h-BN (P63/mmc), N on B's site next to a vacancy of B, at the measured lattice, charge +1, spin 1, about C2v symmetry, nucleus: N with 2 N at 1.36 to 1.39 Å, part of the defect and with the most spin, mean of 2 alike by r2SCAN on HSE06 geometries (remark: in a test radical the isotropic part was over 25% off the all-electron value) => isotropic ¹⁴N hyperfine coupling a 26.2 MHz, axial ¹⁴N hyperfine coupling b (A∥ = a + 2b) 18.2 MHz
wurtzite GaN (P63mc), B on Ga's site next to P on N's site, charge +1, spin 1/2, about Cs symmetry, nucleus: N with 1 B at 1.58 Å and 3 Ga at 2.00 to 2.09 Å, 2.87 Å from the atom with the most spin by PBEsol on HSE06 geometries (remark: this charge is never the stable one) => isotropic ¹⁴N hyperfine coupling a 6.43 MHz, axial ¹⁴N hyperfine coupling b (A∥ = a + 2b) 4.11 MHz, quadrupole coupling eQVzz/h of ¹⁴N -0.88 MHz, net spin on the atom (in its Voronoi cell) 0.080 electrons